Simulation summary

Compound  Space group  Theory  Remark  Result
B2 AlCo  -  DFT (PBE)  -  Drude plasma energy (mean over directions) 3.953 eV; resistivity times mean free path, ρλ (mean over directions) 17.26 10⁻¹⁶ Ω m²
Sr  Im-3m  PBE+D3  doubtful  Drude plasma energy (mean over directions) 2.525 eV